Crystal, Space group, Functional, Cohesive energy with spin-orbit coupling [eV/atom]
K3TaO8, I-42m, DFT-r2SCAN, 4.30
TaLaON2, P2_1/c, DFT-r2SCAN, 6.99